DFT results

MACE-MPA-0 (machine-learned potential) predicts that Zr2Hf4C3O2 (space group C2) has a volume of 13 Å³/atom.